DFT results

gas-phase electron-impact dissociative ionization e + BiI3 → BiI2⁺ + I + 2e | CCSD(T)//ωB97X-D3(BJ) (remark: not checked against measurements) | thermochemical onset at 0 K 9.50 eV
the gas-phase dissociative electron attachment e⁻ + Ti(tBu)Cl3 → TiCl3 + tBu⁻ | B2GP-PLYP-D3(BJ)//ωB97X-D3(BJ) (remark: not checked against measurements) | thermochemical onset at 0 K 2.33 eV
the gas-phase dissociative ionization e⁻ + GeMe(OH)3 → GeMe(OH)2 + OH⁺ + 2 e⁻ | B2GP-PLYP-D3(BJ)//ωB97X-D3(BJ) (remark: not checked against measurements) | thermochemical onset at 0 K 17.49 eV
the gas-phase dissociative ionization e⁻ + InCl2(OH2) → InCl(OH2)⁺ + Cl + 2 e⁻ | B2GP-PLYP-D3(BJ)//ωB97X-D3(BJ) (remark: not checked against measurements) | thermochemical onset at 0 K 10.61 eV
the gas-phase dissociative electron attachment e⁻ + NHBr2 → NHBr + Br⁻ | CCSD(T)//ωB97X-D3(BJ) (remark: not checked against measurements) | thermochemical onset at 0 K -1.64 eV
NCl + O⁺ + 2e⁻ channel in the electron ionization of gas-phase ClNO | r²SCAN-D4//ωB97X-D3(BJ) (remark: not checked against measurements) | thermochemical onset at 0 K 19.04 eV
gas-phase ion-pair formation e⁻ + In(SiMe3)Cl2 → In(SiMe3)Cl⁺ (rearranged) + Cl⁻ + e⁻ | r²SCAN-D4//ωB97X-D3(BJ) (remark: not checked against measurements) | thermochemical onset at 0 K 5.51 eV
gas-phase dissociative electron attachment e⁻ + PhPO3H2 → Ph⁻ + PO(OH)2, parent molecule: phenylphosphonic acid | r²SCAN-D4//ωB97X-D3(BJ) (remark: not checked against measurements) | thermochemical onset at 0 K 3.12 eV